Simulation summary

[r²SCAN] C15 Laves phase Pt₂Ba: optical reflectivity R at 450 nm = 42 %, optical reflectivity R at 550 nm = 63 %, optical reflectivity R at 633 nm = 57 %, optical reflectivity R at 650 nm = 56 %
[r²SCAN] RhGe₂ [I4/mcm, tetragonal]: interband imaginary permittivity ε″ at 0.5 eV = 34, interband imaginary permittivity ε″ at 0.75 eV = 24, interband imaginary permittivity ε″ at 1 eV = 23, interband imaginary permittivity ε″ at 1.25 eV = 23, interband imaginary permittivity ε″ at 1.5 eV = 25, interband imaginary permittivity ε″ at 2 eV = 20